hexagonal BeLa2Sb2Te (P-6m2) was studied in PET-OMat-S (machine-learned potential) (remark: without LO-TO splitting), where its highest phonon wavenumber at q = 0 (without LO–TO splitting) equals 728 cm-1.
InGa2P3 (Imm2) was studied in HSE06@PBE, where its calculated lowest direct bandgap equals 2.088 eV.
orthorhombic titanium molybdenum silicide TiMoSi4 (F222) (uniaxial strain ∥ [100]: -2%) was studied in DFT (PBEsol), where its longest Ti–neighbour distance in the first coordination sphere equals 3.175 Å and its avg. transverse strain εT equals 0.340 %.
A 2D sheet of hafnium titanium selenide Hf2TiSe6 (εyy = +2%, other strain components zero, y in-plane and ⊥ shortest lattice vector) was studied in DFT (PBEsol), where its ionization potential (IP) equals 5.27 eV.
monoclinic GeCO4 (Cc) (with the lattice vectors of SiCO4) was studied in LAK, where its calculated lowest direct bandgap equals 5.574 eV.
LuTeVO6 (P-31c) was studied in PBE+U, where its maximum local spin moment equals 0.000 Bohr magnetons.
Within TPSS, Sr2RuTiO6 (P4/mmm) (remark: doubtful) is found to have a net magnetization of 0.07 μB/atom.
Within HSEsol, rhombohedral ordered Ga0.5Al0.5P0.75As0.25 (R3m) is found to have a calculated energy gap of 1.79 eV.
tetragonal Fe-Co-Pt compound Fe4Co3Pt (P4/mmm) was studied in DFT (PBE), where its heat of formation equals -0.05 eV atom⁻¹.
Within SevenNet-l3i5+D3(BJ) (machine-learned potential), In3GaN4 (Cm) (+2.4% biaxial strain in the (100) plane, other dimensions held) is found to have an E(ε) − E(0) of 16.33 meV per atom and a mean biaxial stress (tension positive) of 7.068 GPa.
Within PBE+U, trigonal thallium manganese vanadium fluoride TlMnVF6 (P321) is found to have a net magnetization of 0.78 μB/atom.
tetragonal titanium vanadium oxide TiVO4 (I-4m2) ((110) biaxial strain, ε = -3%) was studied in DFT-LDA, where its density of states within about 0.2 eV of the Fermi energy equals 0.517 states/eV per atom, its near-EF spin polarization equals 85.72 % and its maximum local spin moment equals 0.798 Bohr magnetons.